Simulation summary

Q: What does HSE06 give for MgZnSe2 [R3m] (+2.4% biaxial strain in the (10-10) plane, other dimensions held)?
A: The me* is 0.16 m_e.

In the lab, unstrained Nb2O5 (phase not stated) shows an electron mass of 3 m_e (density-of-states).
Q: What does HSE06 give for N-Nb2O5 (-2.4% biaxial strain in the (001) plane)?
A: The me* is 0.77 m_e.

Q: What does LAK give for Mn4Si7 [P-4c2] (+1.6% uniaxial strain along [001])?
A: The me* is 1.74 m_e.

Q: What does GGA-PBEsol give for MgCdS2 [P3m1] (-1% biaxial strain in the (10-10) plane)?
A: The me* is 0.19 m_e.

Task: estimate the HLE16 result for ScGa2N3 [Amm2] (on the lattice of ScAl2N3).
Answer: me* 0.23 m_e

Q: What does LDA give for Cs3CuGe4 [Pmmn]?
A: The me* is 0.88 m_e.

Task: estimate the LDA result for MgZn5SeTe5 [P3m1].
Answer: me* 0.09 m_e

Q: What does LDA give for a sheet of Ge2Bi2Se5 (+1% biaxial strain in its plane)?
A: The me* is 0.11 m_e.

Q: What does SCAN give for HfZrTiPtS8 [P2/m]?
A: The me* is 0.63 m_e.

Q: What does LDA give for CdZn5Se4Te2 [P31m] (+1.6% biaxial strain in the (0001) plane, other dimensions held)?
A: The me* is 0.07 m_e.

Q: What does PBEsol+D3 give for Zn3STe2 [P3m1] (-0.5% uniaxial strain along [1-100])?
A: The me* is 0.12 m_e.

Task: estimate the SCAN+rVV10 result for SrMgPF [P4/nmm].
Answer: me* 0.45 m_e

Task: estimate the GAM result for K2Ga2As3 [P21/c] (+2.25% uniaxial strain along [100], other dimensions held).
Answer: me* 0.16 m_e

Q: What does r²SCAN+rVV10 give for Sc2Si4O11 [P-1]?
A: The me* is 1.41 m_e.

Task: estimate the TASK result for BaBi2O4 [Fd-3m] (on the lattice of BaLu2O4).
Answer: me* 0.48 m_e

Task: estimate the HSE06 result for Pb2SnZnS4 [Pm] (at 4 GPa).
Answer: me* 0.44 m_e

Task: estimate the rVV10 result for C6H11AuCl2S3 [P212121].
Answer: me* 1.71 m_e

Task: estimate the HSE06 result for Cs2CaZn2S4 [C2/m].
Answer: me* 0.29 m_e

Task: estimate the r²SCAN result for Pb3ZrTi2O9 [P4/mmm].
Answer: me* 0.79 m_e

Task: estimate the rev-vdW-DF2 result for Al4Ge4Te3S [Pm] (on the lattice of Ga4Ge4Te3S).
Answer: me* 0.11 m_e

Task: estimate the LDA result for C7H4Br2Se [P21/m] (remark: doubtful).
Answer: me* 1.35 m_e

Task: estimate the PBEsol+D3 result for BaSr2CaS4 [Cmmm] (-3% biaxial strain in the (001) plane) (remark: doubtful).
Answer: me* 0.37 m_e

Task: estimate the r²SCAN result for Ca2GeSb2 [Cmc21] (remark: doubtful).
Answer: me* 0.32 m_e

Task: estimate the r²SCAN result for delafossite CuAlO2 [R-3m] (-2% uniaxial strain along [0001]).
Answer: me* 0.76 m_e